First-principles data

Within r2SCAN meta-GGA, intermetallic Ti4ZnBi [#65] is found to have an Im ε_inter at ħω = 0.5 eV of 32, an Im ε_inter at ħω = 0.75 eV of 26, an Im ε_inter at ħω = 1 eV of 28, an Im ε_inter at ħω = 1.25 eV of 33, an Im ε_inter at ħω = 1.5 eV of 28 and an Im ε_inter at ħω = 2 eV of 21.
Within r2SCAN meta-GGA, NiRuIn2 [P4/mmm] is found to have an Im ε_inter at ħω = 0.5 eV of 23, an Im ε_inter at ħω = 0.75 eV of 27, an Im ε_inter at ħω = 1 eV of 28, an Im ε_inter at ħω = 1.25 eV of 26, an Im ε_inter at ħω = 1.5 eV of 22 and an Im ε_inter at ħω = 2 eV of 13.
intermetallic La6YAl [#123] was studied in r2SCAN meta-GGA, where its Im ε_inter at ħω = 0.5 eV equals 112, its Im ε_inter at ħω = 0.75 eV equals 75, its Im ε_inter at ħω = 1 eV equals 56, its Im ε_inter at ħω = 1.25 eV equals 46, its Im ε_inter at ħω = 1.5 eV equals 37 and its Im ε_inter at ħω = 2 eV equals 22.
Within r2SCAN meta-GGA, Ti2Pd2Cu2GaAl [P-4m2] is found to have an Im ε_inter at ħω = 3 eV of 14 and an Im ε_inter at ħω = 5 eV of 12.
BaIrGe2 [Cmcm] was studied in r2SCAN meta-GGA, where its Im ε_inter at ħω = 0.5 eV equals 37, its Im ε_inter at ħω = 0.75 eV equals 31, its Im ε_inter at ħω = 1 eV equals 33, its Im ε_inter at ħω = 1.25 eV equals 25, its Im ε_inter at ħω = 1.5 eV equals 19 and its Im ε_inter at ħω = 2 eV equals 14.
intermetallic CaSc4Rh5 [#123] was studied in r2SCAN meta-GGA, where its Im ε_inter at ħω = 3 eV equals 6.0 and its Im ε_inter at ħω = 5 eV equals 12.
Within r2SCAN meta-GGA, Pd15AuBi4 [P4/mmm] is found to have an Im ε_inter at ħω = 3 eV of 12 and an Im ε_inter at ħω = 5 eV of 6.8.
intermetallic Mg3IrPd2Sn3 [#189] was studied in r2SCAN meta-GGA, where its Im ε_inter at ħω = 0.5 eV equals 42, its Im ε_inter at ħω = 0.75 eV equals 54, its Im ε_inter at ħω = 1 eV equals 57, its Im ε_inter at ħω = 1.25 eV equals 35, its Im ε_inter at ħω = 1.5 eV equals 26 and its Im ε_inter at ħω = 2 eV equals 16.
Within r2SCAN meta-GGA, intermetallic Ca2Zn2Sn [#71] is found to have an Im ε_inter at ħω = 0.5 eV of 12, an Im ε_inter at ħω = 0.75 eV of 13, an Im ε_inter at ħω = 1 eV of 24, an Im ε_inter at ħω = 1.25 eV of 35, an Im ε_inter at ħω = 1.5 eV of 35 and an Im ε_inter at ħω = 2 eV of 19.
Sr4CaY3Te8 (strontium calcium yttrium telluride) [#166] was studied in r2SCAN+rVV10, where its Im ε_inter at ħω = 3 eV equals 2.4 and its Im ε_inter at ħω = 5 eV equals 8.5.
SrPt2Zn2 [I4/mmm] was studied in r2SCAN meta-GGA, where its Im ε_inter at ħω = 3 eV equals 7.5 and its Im ε_inter at ħω = 5 eV equals 4.6.
Within r2SCAN meta-GGA, Mg4SnBi [C2/c] is found to have an Im ε_inter at ħω = 0.5 eV of 24, an Im ε_inter at ħω = 0.75 eV of 9.4, an Im ε_inter at ħω = 1 eV of 7.9, an Im ε_inter at ħω = 1.25 eV of 12, an Im ε_inter at ħω = 1.5 eV of 18 and an Im ε_inter at ħω = 2 eV of 27.
ordered Hf0.75Zr0.25Pt [#6] was studied in r2SCAN meta-GGA, where its Im ε_inter at ħω = 0.5 eV equals 53, its Im ε_inter at ħω = 0.75 eV equals 37, its Im ε_inter at ħω = 1 eV equals 24, its Im ε_inter at ħω = 1.25 eV equals 21, its Im ε_inter at ħω = 1.5 eV equals 19 and its Im ε_inter at ħω = 2 eV equals 19.
Within r2SCAN meta-GGA, intermetallic SrZn3Al4 [#123] is found to have an Im ε_inter at ħω = 0.5 eV of 39, an Im ε_inter at ħω = 0.75 eV of 32, an Im ε_inter at ħω = 1 eV of 36, an Im ε_inter at ħω = 1.25 eV of 22, an Im ε_inter at ħω = 1.5 eV of 16 and an Im ε_inter at ħω = 2 eV of 29.
MoCoP2 (molybdenum cobalt phosphide) [#62] was studied in r2SCAN meta-GGA, where its Im ε_inter at ħω = 0.5 eV equals 37, its Im ε_inter at ħω = 0.75 eV equals 21, its Im ε_inter at ħω = 1 eV equals 23, its Im ε_inter at ħω = 1.25 eV equals 22, its Im ε_inter at ħω = 1.5 eV equals 20 and its Im ε_inter at ħω = 2 eV equals 19.
intermetallic MgAgZn2 [#59] was studied in r2SCAN meta-GGA, where its Im ε_inter at ħω = 0.5 eV equals 70, its Im ε_inter at ħω = 0.75 eV equals 36, its Im ε_inter at ħω = 1 eV equals 25, its Im ε_inter at ħω = 1.25 eV equals 20, its Im ε_inter at ħω = 1.5 eV equals 21 and its Im ε_inter at ħω = 2 eV equals 34.
LaY3Ag4 [P4/mmm] was studied in r2SCAN meta-GGA, where its Im ε_inter at ħω = 0.5 eV equals 58, its Im ε_inter at ħω = 0.75 eV equals 45, its Im ε_inter at ħω = 1 eV equals 29, its Im ε_inter at ħω = 1.25 eV equals 12, its Im ε_inter at ħω = 1.5 eV equals 9.5 and its Im ε_inter at ħω = 2 eV equals 6.9.
Within r2SCAN meta-GGA, intermetallic TiTaWRh [#99] is found to have an Im ε_inter at ħω = 0.5 eV of 73, an Im ε_inter at ħω = 0.75 eV of 63, an Im ε_inter at ħω = 1 eV of 53, an Im ε_inter at ħω = 1.25 eV of 47, an Im ε_inter at ħω = 1.5 eV of 42 and an Im ε_inter at ħω = 2 eV of 33.
MgIn5 [P4/mmm] was studied in r2SCAN meta-GGA, where its Im ε_inter at ħω = 0.5 eV equals 191, its Im ε_inter at ħω = 0.75 eV equals 110, its Im ε_inter at ħω = 1 eV equals 75, its Im ε_inter at ħω = 1.25 eV equals 44, its Im ε_inter at ħω = 1.5 eV equals 32 and its Im ε_inter at ħω = 2 eV equals 14.
Within r2SCAN meta-GGA, ScMoGe [P4/nmm] is found to have an Im ε_inter at ħω = 3 eV of 18 and an Im ε_inter at ħω = 5 eV of 7.4.
Within r2SCAN meta-GGA, Ta3Mo2Fe [P4/mmm] is found to have an Im ε_inter at ħω = 0.5 eV of 112, an Im ε_inter at ħω = 0.75 eV of 65, an Im ε_inter at ħω = 1 eV of 57, an Im ε_inter at ħω = 1.25 eV of 33, an Im ε_inter at ħω = 1.5 eV of 26 and an Im ε_inter at ħω = 2 eV of 24.
V5SiC2 [#140] was studied in r2SCAN meta-GGA, where its Im ε_inter at ħω = 0.5 eV equals 63, its Im ε_inter at ħω = 0.75 eV equals 47, its Im ε_inter at ħω = 1 eV equals 42, its Im ε_inter at ħω = 1.25 eV equals 38, its Im ε_inter at ħω = 1.5 eV equals 32 and its Im ε_inter at ħω = 2 eV equals 26.
Within r2SCAN meta-GGA, intermetallic YMnCo4 [#216] is found to have an Im ε_inter at ħω = 3 eV of 12 and an Im ε_inter at ħω = 5 eV of 6.4.
intermetallic Y2CuAl8 [#123] was studied in r2SCAN meta-GGA, where its Im ε_inter at ħω = 3 eV equals 22 and its Im ε_inter at ħω = 5 eV equals 7.5.